{"compound": "ordered ZrTe0.5Se0.5", "space_group": "Imma, orthorhombic", "method": "r²SCAN+D3(BJ)", "average bond length from Se to its 5 closest atoms [Å]": 2.777}
{"compound": "Sr2LuBiO6", "space_group": "Fm-3m", "method": "r²SCAN", "theoretical density [g/cm³]": 7.309, "mean NN distance [Å]": 2.255, "a-axis lattice constant [Å]": 8.413, "average bond length from Sr to its 12 closest atoms [Å]": 2.975}
{"compound": "B2 NiAl", "space_group": "Pm-3m", "system": "+4.5% shear strain between [110] and [001]", "method": "PBEsol+DMFT", "largest long-lived d-shell local moment in the paramagnetic state [Bohr magnetons]": 0.050, "maximum short-time (τ = 0) d-shell moment [Bohr magnetons]": 0.929, "quasiparticle mass enhancement factor m*/m_b": 1.158}
{"compound": "AgF", "space_group": "P6_3/mmc, hexagonal", "system": "+2.4% biaxial strain in the (0001) plane, other dimensions held", "method": "r²SCAN", "mean NN distance [Å]": 2.486, "shortest F nearest-neighbour distance [Å]": 2.486, "largest F–ligand distance in the first coordination shell [Å]": 2.486}